First-principles data

## Ag1 Al2 Cu1 S4 (I-42m, tetragonal), biaxial ε∥ = +0.5%, (001) plane
MS1 results
hole conductivity effective mass (directional harmonic mean): 0.794 m0

## Ag2 Bi1 S4 Sc1 (P2/m, monoclinic)
PBEsol results
hole conductivity effective mass (directional harmonic mean): 0.198 m0
Hill-averaged shear modulus GH: 18.95 GPa
aggregate Young's modulus Y (VRH): 52.61 GPa
median energy of optical transitions: 3.046 eV
ν (Hill average): 0.388

## Br2 I4 In2 Ti1 (C2/m, monoclinic)
r²SCAN results
hole conductivity effective mass (directional harmonic mean): 0.632 m0

## Pb1 Se6 Zn5 (P3m1, trigonal)
LDA results
hole conductivity effective mass (directional harmonic mean): 0.407 m0